Simulation summary

According to SevenNet-l3i5 (machine-learned potential), NiMn [P-6m2, hexagonal] has a formation enthalpy of 0.1 eV atom⁻¹.